Computed values

Cu2 Mo1 O4 in C2/c, no. 15 / DFT-r2SCAN / D$_{calc}$ 4.876 g/cm³ / average nearest-neighbor distance ⟨d$_{NN}$⟩ 1.796 Å / unit-cell parameter a 8.075 Å / b 10.03 Å / lattice parameter c 5.671 Å / conventional-cell β 121.6 deg
Lu1 Nb1 O6 Sr2 in C2/m, no. 12 / DFT-HSE06 / calculated minimum vertical band gap 4.941 eV
33R-SiC, at 8 GPa / GFN1-xTB (tight binding) / orientationally averaged effective hole mass (harmonic average) 0.940 m_0 [experiment: SiC (6H, P63mc) at ambient pressure: hole mass = 1 m_e]
As1 Co2 Mg1 P1 in Fmm2, no. 42, I4mm order / DFT-r2SCAN / density of states N(E) averaged over approximately E$_F$ ± 0.4 eV 0.600 states/eV per atom